Task: estimate the DFT-r2SCAN result for Ca2Ni3ZnP4 (P-4m2).
Answer: L* 65, a* value 9, CIE 1976 b* coordinate 1 and C* value in CIELAB color space 9

Task: estimate the DFT-r2SCAN result for Ti2CoB2 (P4/mbm).
Answer: ω_p 2.98 eV, v_F,rms 3.03 ×10⁵ m/s, ρ_0λ product 17.7 ×10⁻¹⁶ Ω m², minimum plasma energy ħω_p 2.97 eV, plasma frequency along the direction where it is highest 3.02 eV and resistivity–mean free path product along the best axis 16.7 ×10⁻¹⁶ Ω m²

Task: estimate the DFT-r2SCAN result for Ti2Ni2Ir2ZnAl (P-4m2).
Answer: imaginary part of the dielectric constant due to interband transitions at 0.5 eV 35, imaginary part of the dielectric constant due to interband transitions at 0.75 eV 23, imaginary part of the dielectric constant due to interband transitions at 1 eV 20, imaginary part of the dielectric constant due to interband transitions at 1.25 eV 22, imaginary part of the dielectric constant due to interband transitions at 1.5 eV 27 and imaginary part of the dielectric constant due to interband transitions at 2 eV 25

Task: estimate the DFT-r2SCAN result for Hf2TaZn6 (P6/mmm).
Answer: average QTAIM charge of Hf 1.32 e, average QTAIM charge of Ta 0.86 e and average QTAIM charge of Zn -0.58 e

Q: What does DFT-r2SCAN give for RbCoRu2O8 (C2/m)?
A: The magnetic ordering temperature in the mean-field approximation is 821 K and the Curie-Weiss temperature θ_CW is 814 K.

Q: What does r2SCAN+rVV10 give for AcAgS2 (P-421m)?
A: The V/N is 26.7 A^3/atom.

Task: estimate the DFT-r2SCAN result for half-Heusler ErPdSb.
Answer: elastic stiffness C11 159 GPa, elastic stiffness C12 70.9 GPa and elastic stiffness C44 54.1 GPa

Q: What does r2SCAN+U give for FeB2O4 (P-1)?
A: The elastic stiffness C24 is 17.9 GPa, the elastic stiffness C25 is 29.3 GPa, the elastic stiffness C26 is 30.3 GPa, the elastic stiffness C34 is -7.0 GPa, the elastic stiffness C35 is 13.2 GPa and the elastic stiffness C36 is 11.9 GPa.

Task: estimate the DFT-r2SCAN result for HoSbO4 (P21/c).
Answer: density-of-states mass of conduction electrons 0.50 m0, effective density of states for electrons at T = 300 K 8.8e+18 cm^-3, energy separation to the next conduction band 1.62 eV, m_h* 5.5 m0, hole DOS effective mass 7.1 m0 and effective DOS N_v (T = 300 K) 4.7e+20 cm^-3

Q: What does DFT-r2SCAN give for Rh3IrCu (P-1)?
A: The mean Bader basin volume V_Bader of Rh is 13.9 Å^3, the mean Bader basin volume V_Bader of Ir is 15.3 Å^3 and the mean Bader basin volume V_Bader of Cu is 10.5 Å^3.

Q: What does DFT-r2SCAN give for BaGa2Al2 (P4/nmm)?
A: The elastic shear modulus is 38.0 GPa, the Young modulus is 92.8 GPa, the Poisson coefficient is 0.22, the mass density is 4.84 g/cm3, the bulk modulus B is 55.4 GPa and the A_U is 0.07.

Q: What does DFT-r2SCAN give for Ag3Au2Zn (Cmmm)?
A: The Ag 4d orbital occupancy per atom is 9.9, the mean energy of the filled silver 4d states measured from the Fermi level is -4.89 eV, the Au 5d orbital occupancy per atom is 9.8, the mean energy of the filled gold 5d states measured from the Fermi level is -4.54 eV, the Zn 3d orbital occupancy per atom is 10 and the mean energy of the filled zinc 3d states measured from the Fermi level is -7.72 eV.

Q: What does DFT-r2SCAN give for TaPd2Pt5 (I4/mmm)?
A: The N_5d(E_F) of Ta in states/(eV·Ta atom) is 0.32, the N_4d(E_F) of Pd in states/(eV·Pd atom) is 1.03 and the N_5d(E_F) of Pt in states/(eV·Pt atom) is 0.88.

Task: estimate the r2SCAN+rVV10 shifted to the HSE06 gap result for LaMnSe3 (P21/c).
Answer: calculated absorption onset relative to the band gap 0.04 eV, lowest photon energy with direct absorption coefficient α_dir ≥ 10 μm⁻¹ 0.49 eV, direct absorption coefficient at 589 nm 15 per μm and photovoltaic efficiency limit of a 0.5 μm film from direct optical transitions 10.1 %

Task: estimate the DFT-r2SCAN result for MgNiP (P4/nmm).
Answer: average QTAIM charge of Mg 1.64 e, average QTAIM charge of Ni -0.15 e and average QTAIM charge of P -1.49 e

Q: What does DFT-r2SCAN give for CaCu4Au (F-43m)?
A: The N_3d(E_F) of Ca in states/(eV·Ca atom) is 0.43, the N_3d(E_F) of Cu in states/(eV·Cu atom) is 0.14 and the N_5d(E_F) of Au in states/(eV·Au atom) is 0.045.

Q: What does DFT-r2SCAN give for Sc4Pd5Au (C2/m)?
A: The elastic stiffness C44 is 10.0 GPa, the elastic stiffness C55 is 38.7 GPa, the elastic stiffness C66 is 28.6 GPa, the elastic stiffness C15 is 21.1 GPa, the elastic stiffness C25 is -13.2 GPa and the elastic stiffness C35 is -16.1 GPa.

Task: estimate the DFT-r2SCAN result for La2Pd2Sb (P4/mbm).
Answer: volume-normalised absorption cross-section of a small spherical particle in water over 400–700 nm 16 μm²/μm³ and volume-normalised absorption cross-section of a small spherical particle in water over 700–1350 nm 5.5 μm²/μm³

Task: estimate the DFT-r2SCAN result for Mg3Rh3As (R-3m).
Answer: closest Mg–Rh contact distance 2.61 angstrom and closest Rh–As contact distance 2.61 angstrom

Task: estimate the DFT-r2SCAN result for Hf2ZnSb (P21/m).
Answer: L* 73, a* value 0.00, CIE 1976 b* coordinate 0.00 and C* value in CIELAB color space 0.00

Q: What does DFT-r2SCAN give for NiCuZn2 (P4/mmm)?
A: The reflectivity (450 nm) is 50 %, the reflectivity (550 nm) is 53 %, the reflectivity (633 nm) is 47 % and the reflectivity (650 nm) is 46 %.

Q: What does DFT-r2SCAN give for CaEuNBr (R3m)?
A: The density-of-states mass of conduction electrons is 1.2 m0, the effective density of states for electrons at T = 300 K is 3.1e+19 cm^-3, the spacing of the two lowest conduction bands in the spin channel of the CBM is 1.72 eV, the energy separation to the opposite-spin conduction band minimum is 0.31 eV, the hole DOS effective mass is 42 m0 and the effective DOS N_v (T = 300 K) is 6.8e+21 cm^-3.

Task: estimate the DFT-r2SCAN result for NaPb2AlF8 (P-1).
Answer: average electron effective mass 0.92 m0

Q: What does DFT-r2SCAN give for NiAs-type TiSb?
A: The absolute value of the nuclear quadrupole coupling constant of antimony is 45.8 MHz and the highest zero-field quadrupole resonance frequency of the Sb nuclei is 13.7 MHz.